{"formula": "the aqueous cleavage of the Si-O bond of SiH2(OH)-OSiH3 (a cluster model of hydrogen silsesquioxane) by H3PO4", "case": "3 further explicit waters, etchant at 1 mol/L, associative path", "xc": "B3LYP-D4/C-PCM", "remark": "this method missed its lab check", "free energy difference at 25 °C between the two points that fix the ωB97M-V barrier (upper minus lower) [kJ/mol]": 70.1}
{"formula": "H_O (one H on an O site) in amorphous Ga2O3", "case": "mean over sites", "xc": "HISS", "remark": "a learned potential made the glass; not checked against measurements", "(+1/-1) CTL below the CBM [eV]": 0.30, "energy of the conduction band minimum relative to the (+1/-1) transition level, after any downhill hop at each charge [eV]": 0.24}
{"formula": "amorphous SiO2 on the (001) surface of β-Ga2O3", "case": "Ga atom (bonded to 4 O at 1.81 to 1.85 Å; 4.5 Å into the β-Ga2O3 from the interface) in a stack", "xc": "PBEsol ΔSCF on HSE06 geometries", "remark": "atoms' shifts narrowly missed their lab check; one small model of the interface", "Ga 2p binding energy shift with respect to the average peak position within the β-Ga2O3 [eV]": -0.22, "initial-state part of the Ga 2p shift (relative to the mean line inside the β-Ga2O3) [eV]": -0.24, "final-state (screening) part of the Ga 2p shift (relative to the mean line inside the β-Ga2O3) [eV]": 0.02}
{"formula": "elementary step MoF6* + B* ⟶ MoF5* + BF* on B-precovered Mo(110) at 23.2 B per nm²", "case": "1.12 nm² cell", "xc": "harmonic transition-state theory on rev-vdW-DF2", "remark": "this method missed its lab check on clean surfaces' barriers; a ligand has nearly left the adsorbed molecule; only an estimate, as no saddle converged", "log10(k_rev/s⁻¹) at 300 °C, per site at unit coverages": -3.3}
{"formula": "acetylacetone (enol) adsorbed on hydroxylated rutile SnO2(110), with 4.7 terminal OH and 4.7 bridging OH per nm²", "case": "coverage 0.78 per nm², intact", "xc": "r2SCAN+rVV10", "net charge of the adsorbed species by Bader partitioning [e]": 0.03, "change in vacuum level on adsorption [eV]": -0.37}
{"formula": "Ru(0001)-(2×2)-O (0.25 ML, hcp sites)", "case": "reaction HfCl4 → HfCl3* + Cl*, 1.01 nm² cell", "xc": "rev-vdW-DF2//r2SCAN+rVV10", "remark": "not checked against measurements", "reaction energy with the products still adsorbed and the surface annealed, referenced to the separated reactants [eV]": -2.30}
{"formula": "anatase TiO2", "case": "(N_O + F_O) complex, charge 0, atom: N with 3 Ti at 1.89 to 1.92 Å, part of the defect", "xc": "r2SCAN ΔSCF", "remark": "such values missed their lab check", "N 1s core-level binding energy shift relative to substitutional N on the O site in charge state -1 [eV]": 0.12, "initial-state contribution to the N 1s core-level shift relative to substitutional N on the O site in charge state -1 [eV]": 0.12, "N 1s XPS shift due to final-state effects (referenced to nitrogen substituting for oxygen in the -1 charge state) [eV]": 0.00}
{"formula": "Mo(C6H6)(NH2) adsorbed on the Mo/N-terminated (001) surface of β-Mo2N", "xc": "RPBE//rev-vdW-DF2", "remark": "the same calculation in rev-vdW-DF2 missed its lab check", "formation energy w.r.t. Mo(s) + CH4(g) + NH3(g) + H2(g) [eV]": 7.08}
{"formula": "shorted MIM capacitor with a wurtzite Al0.67Sc0.33N(0001) dielectric and Pt(111) electrodes", "case": "8 cation planes thick, ordered alloy with zigzag chains of the rarer cation, fcc Pt strained to fit the film, abrupt single-domain model, with 1/3 N added for each outermost cation at its top interface, polarized toward the top interface", "xc": "PBEsol on r2SCAN+rVV10 geometries", "remark": "not checked against measurements", "ΔΦBn (top interface, vs. stoichiometric interface) [eV]": -0.04}
{"formula": "a-Ta2O5 (4.7 OH/nm²)", "case": "reaction [C4H9S]* + MoCl5 → Cl* + [C4H9S]MoCl4 at a full inhibitor layer of butanethiol (bound by BuSH + OH* → C4H9S* + H2O; 3.1 per nm²), 1.27 nm² cell", "xc": "rev-vdW-DF2//r2SCAN+rVV10", "remark": "not checked against measurements; one patch of a glass that a learned potential made; other bonds change too; the separated products may be too high; the slab has a lower form", "energy of the separated products relative to the separated reactants [eV]": -0.48}
{"formula": "wet-etch step in which NH3 in water breaks the Si-F bond of SiF3-F", "case": "3 further explicit waters, etchant at 1 mol/L, associative path", "xc": "r2SCAN-D4/SMD//B3LYP-D4", "remark": "this method missed its lab check; the change with temperature is unreliable", "common logarithm of the transition-state theory (TST) rate per bond per second in 1 molar etchant at 80 °C": 1.8}
{"formula": "N2 on the Co/Si-terminated CoSi(100) surface at an initial Si adatom coverage of 15.4 nm⁻²", "case": "1.17 nm² cell", "xc": "rev-vdW-DF2", "remark": "this method missed its lab check on clean surfaces", "adsorption energy E_ads (negative = bound) [eV]": -0.13}
{"formula": "gas-phase silylation MoH2Cp2 + SiH4 → MoH(SiH3)Cp2 + H2", "xc": "ωB97X-D3(BJ)", "length of the first reactant's molybdenum–hydrogen bond undergoing reaction [angstrom]": 1.67, "Mayer bond order of the reacting Mo-H bond in the first reactant": 0.84, "Hirshfeld stockholder charge of the first reactant's molybdenum atom [e]": 0.35, "d(H–Si) of the reacting bond in the second reactant [angstrom]": 1.48, "Mayer bond order of the reacting H-Si bond in the second reactant": 0.96}
{"formula": "oxygen vacancy with 2 incorporated hydrogen atoms near the interface of amorphous Al2O3 on amorphous InGaZnO4", "case": "5.1 Å into the amorphous Al2O3 from interface 2", "xc": "DFT-HSE06", "remark": "one site in one model; includes a wider rearrangement of the stack; a lower structure may be missing; the passivant doesn't stay bonded at the defect; an unsure charge correction; not checked against measurements", "EB (bound if positive) relative to 2 separate interstitial H atoms at 5.2 Å in a-Al2O3, for EF = E_VBM(a-InGaZnO4) [eV]": -0.13, "E_bind (>0 if bound) with respect to 2 separate H_i at 5.2 Å inside a-Al2O3, EF at the a-InGaZnO4 mid-gap [eV]": -0.13, "E_bind (>0 if bound) with respect to 2 separate H_i at 5.2 Å inside a-Al2O3, EF at the a-InGaZnO4 conduction-band minimum [eV]": -0.13}
{"formula": "H3O⁺-assisted Si–N scission of Si(NHSiH3)(OSiH3)(OH)-NHSiH3 (SiON cluster model) by HF in water", "case": "3 further explicit waters, etchant at 1 mol/L, its parts already together, associative path", "xc": "PBE0-D3(BJ)/SMD//B3LYP-D4", "remark": "this method missed its lab check; ωB97M-V's Si-N barriers are far below those from measured etch rates", "Gibbs free energy barrier at 25 °C (largest rise from the reactants or any preceding minimum) [kJ/mol]": 34.0, "log10 of the Eyring rate constant per bond (s⁻¹) at 25 °C and 1 M preassociated etchant": 6.8}
{"formula": "ScAl7N8", "sg": "Cm", "case": "interstitial Na, an ordered alloy", "xc": "DFT-r2SCAN", "dNN(Na–N) at q = +1 [angstrom]": 2.12, "dNN(Na–N) at q = 0 [angstrom]": 2.11}
{"formula": "bare Cu(111)", "case": "ordered monolayer of the amine C18H39N (R-NH2 → RNH2*, R = octadecyl)", "xc": "BEEF-vdW on rev-vdW-DF2 geometries", "remark": "this kind of calculation missed its lab check", "surface coverage that minimizes the energy per molecule (out of 3.64, 4.55 and 5.21) [molecules/nm²]": 4.55}
{"formula": "4H-SiC (P63mc) with Te on 2.78% of the C sites (1.3×10²¹ cm⁻³)", "case": "periodic array of neutral dopants, site beside 4 Si (hexagonal), at the undoped r2SCAN lattice, site symmetry m, no spin-orbit coupling", "xc": "HSE06 on r2SCAN geometries", "remark": "not checked against measurements; another form is close in energy, and other methods may prefer it; the valence band edge is ill-defined", "ΔE on doping of the lowest split VBM level [eV]": -0.401, "spectral weight of the lowest sublevel of the split valence band edge [%]": 14, "Ev(doped) − Ev(undoped) for the second-lowest sublevel of the split edge [eV]": -0.315, "spectral weight of the second-lowest VBM-derived level [%]": 27, "shift on doping of the third-lowest level into which the valence band edge splits [eV]": 0.214, "spectral weight of the third-lowest level into which the valence band edge splits [%]": 33}
{"formula": "individual W atom on a free-standing 1H-MoS2 membrane with a single-atom Mo vacancy", "xc": "rev-vdW-DF2 on r2SCAN+rVV10 geometries", "remark": "the same calculation in r2SCAN+rVV10 missed its lab check", "binding energy at the most stable site, relative to the free atom (positive = bound) [eV]": 15.73, "energy at the global minimum site vs. adatom on the pristine sheet [eV]": -13.60}
{"formula": "baddeleyite-type HfO2", "case": "(H_i + F_O) complex, charge +1, spin 1/2, on the O site with 3 Hf at a mean 2.08 Å, about C1 symmetry, nucleus: Hf with 7 O at 2.05 to 2.24 Å, 3.34 Å from the atom with the most spin", "xc": "DD-PBE0 on HSE06 geometries", "remark": "hardly checked against measurements for such a metal; this charge is never the stable one; the orbital term is left out, and may be large; the isotropic part lacks core polarization", "isotropic hyperfine coupling constant of ¹⁷⁷Hf [MHz]": 18.9, "dipolar ¹⁷⁷Hf hyperfine coupling constant T (A∥ = a_iso + 2T) [MHz]": -0.88}
{"formula": "Co1 Si2", "case": "non-close-packed step running along [11-2] on the (111) surface, fluorite structure, unreconstructed, terrace ending in a whole Si-Co-Si layer, one layer high, from the vicinal (375) surface with terraces 9.4 Å wide, lowest-energy edge termination in PBEsol at midway chemical potentials, whose least coordinated atom is Si with 5 neighbours, with 1 more Si atom per period than the crystal and its terraces would have, mean over the Si atoms with 6 neighbours within 2.76 Å", "xc": "DFT-PBEsol", "outward relaxation perpendicular to the vicinal surface relative to the bulk-terminated position [angstrom]": -0.11, "average bond length change relative to bulk [%]": -1.9}
{"formula": "pristine (0001) facet of α-phase Al2O3", "case": "surface Al atom (bonded to 3 O, and to Cl of the adsorbate; 0.5 Å above the adsorbate-free surface's top heavy atom) beside the adsorbed product of the step SiMe3Cl → SiMe3* + Cl*, coverage 0.73 per nm²", "xc": "r2SCAN+rVV10", "remark": "the product may have lower forms", "Al-O bond length (min) [angstrom]": 1.75, "longest Al–O bond length [angstrom]": 1.77, "Al(surface)-Cl(adsorbate) bond distance [angstrom]": 2.15}
{"formula": "hydrogenated amorphous silicon carbonitride (SiCN:H) with 39% H (modelled as Si36N22C28H54)", "case": "reaction Si-N + H2 → Si-H + H-N of one molecule with one Si-N bond, at one 1.78 Å bond picked as typical, with the attacked Si bonded to 3 N and 1 C, and the leaving N to 3 Si at angles of 120° and 125° to the bond", "xc": "r2SCAN+rVV10", "remark": "this method missed its lab check on reaction energies; the glass is a bond-switching model", "reaction free energy (25 °C, 1 bar of each gas) [eV]": 1.63, "reaction free energy (400 °C, 1 bar of each gas) [eV]": 2.14, "reaction free energy (900 °C, 1 bar of each gas) [eV]": 2.84}
{"formula": "Al1 Lu3 Ni8", "sg": "P63/mmc", "case": "r2SCAN structure", "xc": "LAK", "ρ₀λ product along a (constant mean free path approximation) [×10⁻¹⁶ Ω m²]": 25.3, "(ρ₀λ)_c, constant mean free path [×10⁻¹⁶ Ω m²]": 12.5, "ρλ product (constant mean free path, from the direction-averaged conductivity) [×10⁻¹⁶ Ω m²]": 18.9}
{"formula": "Al(CH3)Cp adsorbed on Al/Rh-terminated RhAl(110)", "xc": "optB88-vdW//rev-vdW-DF2", "remark": "the same calculation in rev-vdW-DF2 missed its lab check", "reaction energy of formation from solid aluminum, gaseous CH4 and gaseous H2 [eV]": 3.96}
{"formula": "Si-terminated C54-TiSi2(111) with subsurface interstitial S", "case": "axes a < b < c, 1.5 S atoms/nm², most stable site 2.15 to 4.3 Å deep", "xc": "rev-vdW-DF2", "remark": "the clean surface is partly reconstructed; metastable, as a structure with a displaced host atom lies over 1 eV lower", "maximum displacement of the host atoms [angstrom]": 0.61, "E_strain(host) [eV]": 3.44}
{"formula": "the Ta vacancy on Si/Ta-terminated CuAl2-type Ta2Si(110)", "case": "ideal cut, lowest-energy termination", "xc": "PBEsol + transition-state theory with r2SCAN vibrations", "remark": "the same calculation in r2SCAN missed its lab check on pure metals' adatoms; a lower path may exist; this ideal face wouldn't be stable in equilibrium", "log10 of the defect diffusivity perpendicular to [001] in cm²/s at 300 °C": -44.8, "log10 of the mass-transfer surface diffusivity δs·Ds in cm^3/s across [001] at 100 °C, stoichiometric composition": -79.4, "log10 of the mass-transfer surface diffusivity δs·Ds in cm^3/s across [001] at 300 °C, stoichiometric composition": -54.8, "log10 of the mass-transfer surface diffusivity δs·Ds in cm^3/s across [001] at 400 °C, stoichiometric composition": -48.0}
{"formula": "gaseous Ni(EtCp)H⁻", "case": "anion of: (ethylcyclopentadienyl)hydridonickel", "xc": "ωB97M-V//ωB97X-D3(BJ)", "ground state multiplicity M": 2}
{"formula": "polar o-phase (Pca21) Hf0.5Zr0.5O2 (101) film with 8 layers of metal ions and vacuum on both sides", "case": "polar axis c, Hf and Zr in alternate planes, 1×2 cell, with 1 × (F⁻ added on the positive face and O replaced by F on the negative face) per 74 Å² cell", "xc": "r2SCAN+rVV10", "remark": "not checked against measurements", "relative change in interlayer spacing from the bulk value for cation layers 7 and 8 (layer 1 at the positive face of the polarisation) [%]": -10.4}
{"formula": "the gas-phase dissociative electron attachment e⁻ + SiCl2(NMe2)2 → SiCl(NMe2)2 + Cl⁻", "xc": "B2GP-PLYP-D3(BJ)//ωB97X-D3(BJ)", "remark": "not checked against measurements", "thermodynamic energy threshold E_thr at 0 K [eV]": 1.36}
{"formula": "NH2/NH-terminated β-Si3N4(0001) (6.0 NH2/nm², 6.0 NH/nm²)", "case": "etch step (*N)SnF3 + HF(g) + H2O(g) → *NH + H2O(g) + SnF4(g) (HF breaking the last Sn-N back bond, with H2O as the proton's relay; once the site has reacted with 2 HF; Sn in place of the reacting Si atom; the site also has a dative bond to *NH; the site also has a dative bond to *NH2), 1.50 nm² cell", "xc": "r2SCAN+rVV10", "HOMO level of the slab before the etch step (E_vac = 0) [eV]": -5.31, "E_LUMO (slab, before reaction, vs. vacuum) [eV]": -1.22, "highest occupied orbital energy ε_HOMO of the slab relative to E_vac (post-step, any volatile product removed) [eV]": -4.52, "E_LUMO − E_vac of the slab (after the step, any gaseous product desorbed) [eV]": -0.64}
{"formula": "the gas-phase abstraction Al(CH3)2Cl + OH → Al(CH2)(CH3)Cl + H2O", "xc": "r2SCAN-D4//ωB97X-D3(BJ)", "remark": "the same calculation in ωB97M-V missed its lab check on activation energies; the saddle lies below the separated products", "enthalpy of the doublet transition state relative to the separated reactants at 298 K [kJ/mol]": -131.2}